First-principles data

When a substitutional Bi impurity at the Se site in Mg<sub>2</sub>SeTe [R3m] (1 out of 16) is calculated with HSE06 (remark: doubtful), the theoretical widest band gap in the vicinity of the Fermi level is 1.231 eV. We ran MACE-MPA-0 (machine-learned potential) on the (001) surface of orthorhombic perovskite CaO<sub>3</sub>Ru (10.6 Å thick film) and found that its surface energy is 1.17 J m⁻². When the (110) surface of MgYAuAg intermetallic [F-43m] (4.9 Å thick film) is calculated with SevenNet-0 (machine-learned potential), the surface energy is 0.80 J m⁻². We ran SevenNet-0 (machine-learned potential) on a substitutional Sb impurity at the Se site in a sheet of HgSe<sub>2</sub>Te (1 out of 24) and found that its substitution energy E<sub>sub</sub> is 0.16 eV. When the (11-20) surface of As<sub>2</sub>In<sub>5</sub>N<sub>2</sub>Sb [R3m] (4.0 Å thick film) is calculated with HSE06, the valence band maximum below the vacuum level is 5.59 eV. When the (010) surface of RhBi<sub>2</sub> intermetallic [P2<sub>1</sub>/c] (6.8 Å thick film) is calculated with PBEsol, the valence band maximum below the vacuum level is 4.14 eV. When the (101) surface of HfSb2 [I4/mcm] (11.3 Å film) is calculated with HSE06, the theoretical band-gap energy is 0.00 eV. We ran PBEsol on AsGaIn<sub>2</sub>Sb<sub>2</sub> [I-4m2] and found that its theoretical band-gap energy is 0.00 eV. When the (110) surface of palladium aluminum silicide (PdAl<sub>4</sub>Si) [I4<sub>1</sub>/amd] (10.5 Å thick film) is calculated with PBEsol, the work function Φ is 4.44 eV. When Cd<sub>3</sub>Se<sub>2</sub>Te [I-4m2] is calculated with HSE06, the cell parameter a is 4.452 angstrom and the cell parameter along the c axis is 18.78 angstrom. We ran PET-OMat-S (machine-learned potential) on the (110) surface of V<sub>3</sub>W<sub>6</sub>Cr<sub>2</sub> intermetallic [C2/m] (4.2 Å thick film) and found that its surface energy is 3.03 J m⁻². When the (100) surface of Co<sub>6</sub>Pd intermetallic [I4/mmm] (5.1 Å thick film) is calculated with r2SCAN (remark: doubtful: the cells may differ in a second way, such as a distortion that only some of them made, so their differences needn't come from the stated change), the electronic DOS in a window of about ±0.2 eV centered on the Fermi energy is 0.825 states/eV per atom and the electron spin polarization in an energy window around E<sub>F</sub> is -62.36 %. When a (10-10) film of Rb2NaRhBr6 (about 13 Å thick (on the ordered crystal's own axes), with Cs for the outermost Rb) is calculated with LDA, the valence band maximum below the vacuum level is 5.23 eV. When the neutral H interstitial in scandium bismuth sulfide (ScBiS<sub>2</sub>) [P1] (32-atom supercell) is calculated with r2SCAN (remark: doubtful: a reported test of magnetic order or of stability may not show what is said of it), the largest atomic shift in the host crystal is 2.230 angstrom. When CaCr2Se4 [P2/m] is calculated with r2SCAN, the largest single-site spin moment (m<sub>max</sub>) is 3.091 Bohr magnetons. When Ge11Si [C2] is calculated with LDA, the theoretical occupied-unoccupied gap is 0.063 eV. When a substitutional Fe impurity at the Ni site (12-fold site) in zirconium nickel silicide (ZrNi<sub>5</sub>Si) [P4/mmm] (1 out of 20) is calculated with HISS, the electronic DOS in a window of about ±0.4 eV centered on the Fermi energy is 0.123 states/eV per atom. When neutral Br on the Mn site in BrCl<sub>2</sub>MnRb [I4/mcm] (40-atom supercell) is calculated with PBEsol, the total magnetic moment per cell is 2 Bohr magnetons and the largest single-site spin moment (m<sub>max</sub>) is 4.378 Bohr magnetons. When the (100) surface of gadolinium osmium silicide (GdOs<sub>2</sub>Si<sub>2</sub>) [I4/mmm] (8.3 Å thick film) is calculated with r2SCAN, the electronic DOS in a window of about ±0.2 eV centered on the Fermi energy is 0.708 states/eV per atom, the electron spin polarization in an energy window around E<sub>F</sub> is 3.37 % and the largest single-site spin moment (m<sub>max</sub>) is 6.857 Bohr magnetons. When Br substituting for Te (site 2 of 6) in Hg7SeTe6 [Cm] (1 in 18) is calculated with HSE06, the theoretical occupied-unoccupied gap is 0.000 eV. When niobium tungsten sulfide (NbW<sub>3</sub>S<sub>8</sub>) [R-3m] is calculated with GFN1-xTB (tight binding) (remark: doubtful: it includes the strain energy of another functional's geometry), the ΔH<sub>mix</sub> relative to NbS<sub>2</sub> (R-3m) and WS<sub>2</sub> (R-3m) is -42.25 meV per atom. We ran HSE06 on a slab cut parallel to the (001) plane of Mg<sub>6</sub>Pt<sub>5</sub>Ag intermetallic (~14 Å slab cut parallel to {101} of the tetragonal parent structure, with Zn occupying the outermost Mg sites) and found that its theoretical band-gap energy is 0.00 eV. When As<sub>2</sub>BaSe<sub>6</sub>Te<sub>2</sub> [P-1] is calculated with PBEsol, the lowest zone-center optical phonon frequency (negative if imaginary) is 27.53 cm^-1. We ran PBEsol on the (110) surface of MoRu2Si [P4/mmm] (8.1 Å film) and found that its surface energy is 2.71 J m⁻².